First-principles data

| Formula | Symmetry | Theory | d ln μ/d ln V of the magnetic moment μ | Inverse volume compressibility [GPa] |
|---|---|---|---|---|
| Fe8Pt | I4/mmm | r2SCAN | 0.51 | 186 |